{"formula": "CdSn4SeTe4", "sg": "I4mm", "xc": "r²SCAN", "frequency of the lowest Γ-point optical mode (negative values denote imaginary frequencies) [cm-1]": -74.59}